Computed values

Formula  Symmetry  System  Theory  Remark  Result
hexagonal strontium nickelate  #194  -  PET-OMat-S+D3(BJ) (machine-learned potential)  doubtful: the cell is unstable against strain in DFT  elastic constant C11 186.5 GPa; elastic constant C12 63.91 GPa; elastic constant C13 38.16 GPa; elastic constant C33 251.2 GPa; elastic constant C44 -11.75 GPa
AgMnSc2C  #123  -  PBEsol  not the ground state  elastic constant C11 249.6 GPa; elastic constant C12 29.86 GPa; elastic constant C13 45.01 GPa; elastic constant C33 184.7 GPa; elastic constant C44 55.05 GPa; Poisson's ratio (Hill average) 0.233
HgPb3Te4  #166  -  PBEsol  doubtful: the cell is unstable against strain in DFT  elastic constant C11 54.58 GPa; elastic constant C12 47.87 GPa; elastic constant C13 39.46 GPa; elastic constant C33 61.59 GPa; elastic constant C44 -8.06 GPa
Ba2AsH  #129  -  PET-OMat-S (machine-learned potential)  -  elastic constant C11 28.57 GPa; elastic constant C12 50.69 GPa; elastic constant C13 12.59 GPa; elastic constant C33 81.27 GPa; elastic constant C44 11.28 GPa
cubic germanium telluride  -  pressure: 2 GPa  vdW-DF  -  elastic constant C11 135.2 GPa
PtMoW2  #166  -  MACE-MPA-0 (machine-learned potential)  -  elastic constant C11 215.5 GPa; elastic constant C12 239.1 GPa; elastic constant C13 167.4 GPa; elastic constant C33 356.7 GPa; elastic constant C44 -184.7 GPa
Lu2Pb2O5  #123  -  HISS+SOC  doubtful: the cell is unstable against strain in DFT  elastic constant C11 111.1 GPa; elastic constant C12 222.5 GPa; elastic constant C13 73.91 GPa; elastic constant C33 142.5 GPa; elastic constant C44 24.18 GPa
Ir4Cr3  #139  -  PET-OMat-S (machine-learned potential)  -  elastic constant C11 542.8 GPa; elastic constant C12 82.21 GPa; elastic constant C13 203.4 GPa; elastic constant C33 407.9 GPa; elastic constant C44 -124.1 GPa